DFT results

an isolated S⁰–As⁰ atom pair (CM-frame energies, classical scattering off the repulsive wall of the lowest electronic state found) was studied in scalar-relativistic CCSD(T) (remark: not checked against measurements), where its momentum-transfer cross section (at 100 eV) equals 3.55 Å², its momentum-transfer cross section (at 300 eV) equals 2.04 Å² and its momentum-transfer cross section (at 1000 eV) equals 1.03 Å².

the gas-phase dissociative ionization e⁻ + Mo(C2Me2)(CO)4 → Mo(C2Me2)(CO)3⁺ + CO + 2 e⁻ (C2Me2: 2-butyne) was studied in ωB97M-V//ωB97X-D3(BJ) (remark: not checked against measurements; far from the other functionals), where its thermochemical threshold energy at 0 K equals 8.52 eV.

Within PBEsol (partly with r2SCAN force constants) + T-matrix and Boltzmann transport, Zn_Ga in gallium phosphide (defect charge -1, carrier-phonon scattering not included) (remark: the same calculation in r2SCAN missed its lab check on dopants that give free carriers; the defect's scattering is probably a little low) is found to have a threshold defect concentration (lowering the lattice thermal conductivity at 300 K by 10%) of 9e+19 cm⁻³.

Within HSE06 ΔSCF on r2SCAN geometries, Na_Ga in beta-gallium(III) oxide (C2/m, No. 12) (charge -2, on the Ga site with 6 O at 1.94 to 2.07 Å, atom: Ga with 6 O at 1.87 to 2.13 Å, 3.0 Å from the defect) (remark: such values missed their lab check, which had only other elements) is found to have a core-level Ga 2p binding-energy shift (relative to the same site in the perfect crystal) of -0.98 eV and a core-level Ga 2p binding-energy shift (relative to the mean over Ga's sites in the perfect crystal) of -1.02 eV.

Within r2SCAN+rVV10, the reaction H* + H* → H2(g) (recombinative desorption) at the two atoms of one dimer (Si-H and Si-H) on Si(001)-2×1 surface with a single subsurface C atom beneath the reactive site, otherwise clean (2.36 nm² surface cell) (remark: this method missed its lab check on barriers; a lower path may exist) is found to have an activation barrier of 2.62 eV and a reverse barrier (from the adsorbed products) of 0.44 eV.

L10 CdPd was studied in GGA-PBEsol (remark: not checked against measurements), where its Fermi surface area summed over both spins equals 26.2 Å⁻², its mean Fermi velocity equals 11.8 ×10⁵ m/s and its density of states at the Fermi level equals 0.235 states/(eV atom).

Within harmonic transition-state theory on rev-vdW-DF2, the reaction Mo((CH3)3CN)(N(CH3)2)2* → Mo(N(CH3)2)2* + (CH3)3CN* on Mo(111) (remark: this method missed its lab check on barriers) is found to have a log10 of the forward rate constant in s⁻¹ (200 °C) of 9.0, a log10 of the forward rate constant in s⁻¹ (300 °C) of 9.7 and a log10 of the forward rate constant in s⁻¹ (400 °C) of 10.2.

a disordered bcc W0.75Re0.25 alloy slipped on (110) by half the Burgers vector 1/2[1-11] (solute atoms not allowed to segregate) was studied in r²SCAN (remark: rough), where its expansion normal to the fault equals 0.16 Å.

Within rev-vdW-DF2, Al(N(CH3)2)F2 adsorbed on Al/Ir-terminated IrAl(110) is found to have a longest Al-F bond length within the adsorbate of 1.82 Å.

Within r2SCAN+rVV10, an isolated Zr adatom on Ni(111) (remark: this method missed its lab check on barriers) is found to have a hopping diffusion barrier in the easiest direction of 0.118 eV.

gaseous RhI(CO)3 (name: tricarbonyliodorhodium) was studied in ωB97X-D3(BJ), where its zero-point energy equals 0.700 eV, its lowest harmonic wavenumber equals 45 cm-1 and its highest harmonic wavenumber equals 2265 cm-1.

Within RPBE//rev-vdW-DF2, the reaction Ru(PF3)5(g) + 10 NH3(g) → Ru(s) + 5 N2(g) + 5 PH3(g) + 15 HF(g) (remark: this method missed its lab check, putting depositions too far uphill) is found to have an electronic reaction energy of 14.72 eV, a reaction free energy with each gas at 1 bar (200 °C) of 2.76 eV, a reaction free energy with each gas at 1 bar (300 °C) of 0.71 eV and a reaction free energy with each gas at 1 bar (400 °C) of -1.35 eV.

the dissociation step [In(SO4)(H2O)5]⁺ = [In(SO4)(OH)(H2O)4] + H⁺ (aqueous) (ligand, in any protonation state: sulfate) was studied in ωB97M-V/SMD//B3LYP-D4 with 12 explicit outer waters (remark: this method missed its lab check; the method's mean absolute error on like measurements is 1.6 log units), where its pKa at 25 °C equals 5.6 and its standard Gibbs energy of reaction at 25 °C equals 32.1 kJ/mol.

CaCu5-type Cu5Y was studied in r²SCAN (remark: not checked against measurements), where its share of the projected density of states at the Fermi level (Y s orbitals) equals 3 %, its share of the projected density of states at the Fermi level (Y p orbitals) equals 2 %, its share of the projected density of states at the Fermi level (Y d orbitals) equals 27 %, its share of the projected density of states at the Fermi level (Cu s orbitals) equals 22 %, its share of the projected density of states at the Fermi level (Cu p orbitals) equals 17 % and its share of the projected density of states at the Fermi level (Cu d orbitals) equals 29 %.

Within r2SCAN+rVV10, a single Rh adatom on bare AlN(10-10) is found to have a distance to the nearest N atom (at the easiest hop's saddle) of 2.03 Å, a height above the clean surface's outermost atom (at the easiest hop's saddle) of 1.90 Å, a Bader charge (at the easiest hop's saddle) of -0.26 e and a magnitude of its Hirshfeld spin moment (at the easiest hop's saddle) of 0.99 μB.

Within r2SCAN with a full core hole, an O atom (neighbours Ga at 1.82 Å (which has 4 O), Zn at 1.95 Å (4 O), In at 2.23 Å (5 O)) in amorphous mixed oxide of indium, gallium and zinc in the atomic proportions 4:2:3 (pristine, quenched model 2, 1 eV broadening, energies calibrated against the measured ZnO peak) (remark: such values missed their lab check; a learned potential made the glass) is found to have an onset of the O K-edge absorption (where the cross-section reaches 0.25 Mb) of 531.91 eV, a centroid of the O K-edge absorption (over 528 to 548 eV) of 538.50 eV, a peak energy of the O K-edge absorption (1st of 3 peaks) of 535.2 eV, a peak energy of the O K-edge absorption (2nd of 3 peaks) of 540.0 eV and a peak energy of the O K-edge absorption (3rd of 3 peaks) of 543.4 eV.

a tetragonal pentamolybdenum trisilicide(1 1 0) slab (I4/mcm, No. 140) (outer planes as cut: Mo2Si2/Mo2/Si/Mo2 at depths of 0.0/1.4/2.3/2.4 Å, axes: 9.7 × 9.7 × 4.9 Å) was studied in optB88-vdW//rev-vdW-DF2 (remark: not checked against measurements), where its work function equals 4.8 eV.

An O atom (neighbours Ga at 1.82 Å (which has 4 O), In at 2.04 Å (5 O), In at 2.26 Å (4 O); 3.21 Å from the defect) at an O vacancy (charge 0; the missing O was bonded to 2 In and 1 Ga; nearest metals In at 1.9 Å, In at 2.0 Å, Ga at 2.9 Å, Zn at 3.9 Å and Zn at 4.0 Å) in amorphous InGaZnO4 of low density (5.53 g/cm³) was studied in LAK on r2SCAN geometries (remark: such values missed their lab check; a learned potential made the glass), where its quadrupole coupling C_Q of ¹⁷O equals 3.81 MHz and its field-gradient asymmetry η equals 0.25.

Within HSE, a vacancy of B beside a vacancy of N in free-standing monolayer h-BN (remark: the conduction band edge is a weakly bound state; such values missed their lab check) is found to have a transition level below conduction band (+1/0) of 5.91 eV and a transition level below conduction band (0/-1) of 2.62 eV.

MoCl5 adsorbed on a full inhibitor layer of hexanethiol (bound by HexSH → C6H13S* + ½ H2; 5.6 per nm²), less one molecule per cell, on bare TiN(100) slab (1.78 nm² supercell) was studied in r2SCAN+rVV10 (remark: the adsorbed precursor is ionized, so this holds only at about one per cell), where its shortest distance from the molecule's Cl to an inhibitor's H equals 2.71 Å, its height of the precursor's Mo above the undisturbed layer's top heavy atom equals 1.5 Å and its net Bader charge of the adsorbed molecule equals -0.50 e.

B2 TlY (structure optimized with r2SCAN) was studied in HSE, where its product ρλ of resistivity and mean free path (constant mean free path) equals 17.9 ×10⁻¹⁶ Ω m².

A surface Co atom (bonded to 9 Co, and to C and O of the adsorbate; level with the adsorbate-free surface's top heavy atom; one of 3 alike) beside intact adsorbed Mo(CO)6 on bare (0001)-oriented cobalt surface (adsorbed at a surface density of 1.19 × 10¹⁴ per cm²) was studied in RPBE ΔSCF on r2SCAN+rVV10 geometries (remark: its lab check passed, but had no case like this; at best metastable, as a reacted form is lower; about the mean of a spin-split line), where its core-level Co 2p3/2 binding-energy shift (relative to the substrate's own line) equals -0.08 eV.

Within r2SCAN on HSE06 geometries, the B_Si–Si_i complex in silicon (charge 0, spin 1/2, about Cs symmetry, nucleus: Si with 4 Si at 2.32 to 2.35 Å, 6.67 Å from the atom with the most spin) (remark: this charge is never the stable one) is found to have a net spin on the atom (in its Voronoi cell) of 0.020 electrons.

Within ωB97M-V/C-PCM//B3LYP-D4, SiF3(OSiH3) + H2SO4 → SiF3(OS(O)2(OH)) + SiH3(OH) in water (1 M undissociated species in pure water, implicit solvent only) (remark: checked against only a few measurements) is found to have a Gibbs energy of reaction at 25 °C of 50.3 kJ/mol.

Within PBE0-D3(BJ), gaseous HfF3 is found to have a Hf-F distance (centre to ligand) of 1.890 Å, an intrinsic atomic orbital charge on the central Hf of 1.50 e and a Bader charge on the central Hf of 2.20 e.

the gas-phase ion-pair formation e⁻ + NbH → Nb⁺ + H⁻ + e⁻ was studied in PBE0-D3(BJ)//ωB97X-D3(BJ) (remark: not checked against measurements; an atom's spin-orbit lowering may be too small), where its thermochemical threshold energy at 0 K equals 8.84 eV.

Within PBE0-D3(BJ)//ωB97X-D3(BJ), the gas-phase dissociative ionization e⁻ + PhNO2 → C6H4NO2⁺ (SMILES O=[N+]([O-])c1[c]cccc1) (rearranged) + H + 2 e⁻ (parent molecule: nitrobenzene) is found to have a thermochemical threshold energy at 0 K of 12.31 eV.

Within rev-vdW-DF2, the surface reaction Mo(NH2)Br4(ads) → MoBr4(ads) + NH2(ads) on Mo/N-terminated β-Mo2N(001) (remark: this method missed its lab check) is found to have an activation barrier from the adsorbed reactant of 0.83 eV.

the gas-phase reaction HfEtCl3 → HfEtCl2 + Cl was studied in a collision-limit estimate on CCSD(T)//PBE0-D3(BJ) (remark: not checked against measurements), where its log10 of an upper bound on the high-pressure rate constant in s⁻¹ (200 °C) equals -40.6, its log10 of an upper bound on the high-pressure rate constant in s⁻¹ (300 °C) equals -30.5 and its log10 of an upper bound on the high-pressure rate constant in s⁻¹ (400 °C) equals -23.4.

a free-standing (100) film of 8 cation layers cut from tetragonal (P42/nmc) HfO2 (indexed on a 3.6 × 3.6 × 5.2 Å cell, with 5 H2O taken up on each face per 37 Å² cell) was studied in PBEsol on r2SCAN+rVV10 geometries (remark: the same calculation in r2SCAN+rVV10 missed its lab check; it may have no barrier to the lower form; only metastable), where its surface energy (mean of both faces, relative to the crystal and free H2O at 0 K) equals -0.9 J/m².

Glide on (111) with slip vector 1/2[1-10] in cubic zinc telluride (F-43m, No. 216) (shuffle set, 2% biaxial compressive strain in the slip plane) was studied in LDA on r2SCAN geometries (remark: not checked against measurements), where its unstable stacking fault energy (relaxed only along the normal) equals 735 mJ/m².

Within PBE0-D3(BJ)//ωB97X-D3(BJ), the gas-phase dissociation TiF4(AsH3) → TiF3(AsH3) + F (remark: not checked against measurements) is found to have a bond dissociation energy at 0 K of 5.41 eV.